Simulation summary

At the r²SCAN shifted to the HSE06 gap level, Li6NIBr2 (space group C2/m, No. 12) shows a direct-transition absorption onset at α = 1 × 10⁴ cm⁻¹ of 3.69 eV, a computed energy difference ΔE (absorption onset minus band gap) of 0.14 eV, a direct-transition absorption onset at α = 10 × 10⁴ cm⁻¹ of 4.33 eV, a direct contribution to the absorption coefficient at 589 nm of 0.00 per μm and an ideal solar cell efficiency η (thickness L = 0.5 μm, direct absorption) of 0.6 %.